Calculated properties

FeGaSi2 in #63 was studied in r2SCAN, where its density equals 5.784 g/cm³, its mean distance to the nearest neighbour equals 2.361 Å, its lattice constant a equals 3.481 Å, its lattice constant b equals 8.336 Å, its lattice constant c equals 7.192 Å and its mean distance from the Ga site to its 13 nearest neighbours equals 2.760 Å.
Within r2SCAN, Cs2Rh2NiS4 in Cmme is found to have a volume of 25.4 Å³ per atom.
Within r2SCAN, Fe2CoPd in P-6m2 (on the lattice of Fe2CoNi) is found to have a density of states within about 0.2 eV of the Fermi level of 0.780 states/eV per atom, a mean Fermi velocity of 3.274 10⁵ m/s, a spin polarisation near the Fermi level of -68.20 % and a largest spin moment on one atom of 2.732 μB.
LaMnSb2 in #129 was studied in r2SCAN, where its formation energy equals -0.85 eV per atom.
Li2BaSiO4 in #121 (-1% equibiaxial strain in (100)) was studied in rigid-ion Morse (force field), where its energy relative to the unstrained cell equals 0.948 meV/atom and its mean in-plane stress, positive in tension equals -1.255 GPa.
Within r2SCAN, Hf3Zr2VN6 in P3m1 is found to have a volume of 11.3 Å³ per atom.
Within LDA, Sr2CaSe3 in #63 (shear strain of +3.38% between the [001] and [010] directions) is found to have a theoretical smallest direct gap of 2.002 eV.
Within PET-OMat-S (machine-learned potential), CoIn2TiO6 in #146 (+2.25% equibiaxial strain in (0001)) is found to have a volume of 12.2 Å³ per atom.
TiPt2CoGe2 in P-6m2 was studied in PBEsol, where its volume equals 14.2 Å³ per atom.
Within PBEsol+SOC, Cr2NiCu in #123 is found to have a magnetic moment of 0.00 μB per atom.
TiTaAl in P63/mmc was studied in PBEsol, where its formation energy equals -0.31 eV per atom.
Within HISS, TiNbCo2Cu in Pmc21 is found to have a density of states within about 0.4 eV of the Fermi level of 0.409 states/eV per atom.
UAl2 in Fd-3m was studied in PBEsol, where its magnetic moment equals 0.74 μB per atom.
TaWMo4CuIr in Pmm2 (+2% biaxial strain in the (010) plane) was studied in r2SCAN, where its volume equals 15.8 Å³ per atom.
Sr6IrO in #162 (in the unit cell of Ba6IrO) was studied in LDA (remark: doubtful: the average over energy may be far from the value at the Fermi level itself, and can even change the other way), where its density of states within about 0.2 eV of the Fermi level equals 0.719 states/eV per atom.
Within PBEsol+DMFT, NiAgPt in #74 (external pressure of 4.5 GPa) is found to have a largest lasting moment of a d shell in the paramagnet of 0.615 μB, a largest instantaneous moment of a d shell of 1.025 μB and a mass enhancement of the quasiparticles of 3.562.
Within PBEsol, Fe4CoPt3 in P4/mmm is found to have a magnetic moment of 1.75 μB per atom.
GaAlPAs in #156 (-1.5% equibiaxial strain in (0001)) was studied in MS2, where its electron effective mass equals 0.26 electron masses.
PbSi5Ge6 in #21 was studied in MN12-SX, where its theoretical band gap equals 0.66 eV.
Within MACE-MPA-0+D3(BJ) (machine-learned potential), Sb2TeO6 in #64 (remark: without LO-TO splitting) is found to have a highest zone-center phonon of 745 cm⁻¹.
Within HSE06@PBE, Ba2SrHf3O9 in #123 (external pressure of 4.5 GPa) is found to have a theoretical band gap of 5.45 eV.
Within r2SCAN, MgBi2O4 in #12 (external pressure of 4.5 GPa) is found to have a volume of 13.5 Å³ per atom.
HfCoGa5 in P4/mmm was studied in HSE06, where its volume equals 15.8 Å³ per atom.
NbMoF6 in #148 (in the unit cell of VMoF6) was studied in r2SCAN, where its theoretical band gap equals 0.00 eV.